Computed values

Compound, Space group, System, Functional, Remark, Defect–defect interaction energy (negative if attractive) [eV]
Ba4CuPt7, "C2221, no. 20", middle impurity pair, GAM, doubtful: it includes the strain energy of another functional's geometry, -0.001